Computed values

LuTaO4(010) contacted by Pt(110)
functional: r2SCAN+rVV10 with HSE06 band edges
remark: this method failed a lab check: a barrier's change between two metals on one substrate
electron Schottky barrier: 1.81 eV
hole Schottky barrier: 3.90 eV

ScAl3N4(010) [wurtzite (11-20)] contacted by Ti(0001)
functional: r2SCAN+rVV10 with HSE06 band edges
remark: this method failed a lab check: a barrier's change between two metals on one substrate
electron Schottky barrier: 1.93 eV
hole Schottky barrier: 3.11 eV

BaO(100)/Bi2TeO6(010)
functional: r2SCAN+rVV10
ideal work of separation: 1.43 J m-2
shortest interatomic distance across the interface: 2.17 Å
interface dipole barrier: -3.43 eV

P63/mcm Y5Si3(0001) on P4/mmm TiAlN2(001) [rock salt (100)], fit 4
functional: r2SCAN+rVV10
ideal work of separation: 1.75 J m-2
shortest interatomic distance across the interface: 2.13 Å
contact potential difference V_CPD: 2.13 eV

CaS(100)/Rb2Se(111) interface
functional: r2SCAN+rVV10 with HSE06 band edges
ΔEv (CaS relative to Rb2Se): -1.14 eV
ΔEc (CaS relative to Rb2Se): -0.379 eV

Nb5Se4(110)/AgInS2(110)
functional: r2SCAN+rVV10
remark: this method failed a lab check: work of separation
ideal work of separation: 0.847 J m-2

Ta2C(01-11)/ScPt3(110), coincidence cell 2
functional: r2SCAN+rVV10
ideal work of separation: 4.70 J m-2
shortest interatomic distance across the interface: 2.10 Å
contact potential difference V_CPD: -0.275 eV

TiAl(101) on Zr-ended CaZrO3(010) (orthorhombic perovskite structure)
functional: r2SCAN+rVV10 with HSE06 band edges
electron Schottky barrier: 1.58 eV

FeMnV2 [Fm-3m, no. 225]
functional: DFT (r2SCAN)
net magnetization: 0.25 μB per atom

ScSi/BeTe(110) Schottky contact
functional: DFT (r2SCAN)
interfacial energy σ: 0.410 J m-2

Rh/InGaAs2(110) Schottky contact
functional: r2SCAN with HSE06 band edges
remark: this method failed a lab check: a barrier's change between two contacts on one III–V crystal; this method failed a lab check: a barrier's change between two nitrides or other such compounds on Si or Ge
electron Schottky barrier: 0.00177 eV
hole Schottky barrier: 0.517 eV

R-3m Bi(01-12) on I4/mmm SrO2(001)
functional: r2SCAN+rVV10 with HSE06 band edges
remark: this method failed a lab check: a barrier's change between two metals on one substrate
electron Schottky barrier: 2.55 eV
hole Schottky barrier: 2.15 eV

Fm-3m CdF2(110) on Pna21 CdP2(110), fit 2
functional: r2SCAN+rVV10 with HSE06 band edges
ΔEv (CdF2 relative to CdP2): -4.16 eV
ΔEc (CdF2 relative to CdP2): -1.06 eV

AlN(10-10) contacted by HoRh(110)
functional: r2SCAN+rVV10 with HSE06 band edges
remark: this method failed a lab check: a barrier's change between two metals on one substrate; 4f levels left out
electron Schottky barrier: 2.59 eV
hole Schottky barrier: 3.05 eV

MgSb2O6(101) contacted by Ru(0001)
functional: r2SCAN+rVV10 with HSE06 band edges
remark: this method failed a lab check: a barrier's change between two metals on one substrate
electron Schottky barrier: 0.0648 eV
hole Schottky barrier: 3.21 eV

PrCd(110)/Si(110)
functional: r2SCAN+rVV10
remark: this method failed a lab check: work of separation
ideal work of separation: 2.74 J m-2

Al0.6875Ga0.3125N/AlN on GaN(0001)
functional: HSE06+SOC
ΔEc (AlN relative to Al0.6875Ga0.3125N): 0.552 eV
calculated Eg(Al0.6875Ga0.3125N): 4.45 eV
calculated Eg(AlN): 5.08 eV

Ho/InAs(001) Schottky contact
functional: DFT (r2SCAN)
interfacial energy σ: -3.45 J m-2

TlBiS2(0001)/TlErS2(0001) interface
functional: r2SCAN+rVV10 with HSE06 band edges
remark: 4f levels left out
ΔEv (TlBiS2 relative to TlErS2): 0.0631 eV
ΔEc (TlBiS2 relative to TlErS2): -1.35 eV

V3N2 [R-3c]
functional: r2SCAN+rVV10
calculated band gap Eg: 0.00 eV

AlN(10-10)/LiO(10-10)
functional: r2SCAN+rVV10
ideal work of separation: 1.12 J m-2
shortest interatomic distance across the interface: 1.84 Å
interface dipole barrier: 2.26 eV

BeO(10-10)/BaCO3(001), coincidence cell 3
functional: r2SCAN+rVV10
ideal work of separation: 0.423 J m-2
shortest interatomic distance across the interface: 1.70 Å
interface dipole barrier: 1.36 eV

LaCu2(10-11)/MgO(100), coincidence cell 2
functional: r2SCAN+rVV10
remark: this method failed a lab check: work of separation
ideal work of separation: 0.679 J m-2

Al/BAs(001) Schottky contact
functional: r2SCAN with HSE06 band edges
remark: this method failed a lab check: a barrier's change between two contacts on one III–V crystal; this method failed a lab check: a barrier's change between two nitrides or other such compounds on Si or Ge
electron Schottky barrier: 1.27 eV
hole Schottky barrier: 0.493 eV

TiGe2(111)/MgO(100)
functional: r2SCAN+rVV10
shortest interatomic distance across the interface: 2.98 Å
interface dipole barrier: 0.478 eV

CaS(100)/RuAs2(101) interface
functional: r2SCAN+rVV10 with HSE06 band edges
ΔEv (CaS relative to RuAs2): -1.38 eV
ΔEc (CaS relative to RuAs2): 1.02 eV

Pd(100)/Zr3Ge(100)
functional: r2SCAN+rVV10
ideal work of separation: 4.69 J m-2
shortest interatomic distance across the interface: 2.44 Å
contact potential difference V_CPD: 1.73 eV

Hf/HfSiO4 interface
functional: DFT (r2SCAN)
remark: a learned potential made the glass
separated-electrode WF: 3.42 eV
work of separation with slabs frozen at the interface geometry: 2.79 J m-2

MgGeN2(010)/hexagonal GaN(11-20) interface
functional: r2SCAN+rVV10 with HSE06 band edges
ΔEv (MgGeN2 relative to GaN): -0.644 eV
ΔEc (MgGeN2 relative to GaN): 0.322 eV

Ca2MgMn2As2O2 [I4/mmm]
functional: DFT (r2SCAN)
calculated band gap Eg: 0.84 eV

MgSe(100)/trigonal Pr2O3(0001) interface
functional: r2SCAN+rVV10 with HSE06 band edges
remark: 4f levels left out
ΔEv (MgSe relative to Pr2O3): 1.59 eV
ΔEc (MgSe relative to Pr2O3): -1.07 eV

P4mm PbTiO3(100) on Pm-3m CsPbCl3(100)
functional: r2SCAN+rVV10 with HSE06 band edges
ΔEv (PbTiO3 relative to CsPbCl3): -1.49 eV
ΔEc (PbTiO3 relative to CsPbCl3): -0.189 eV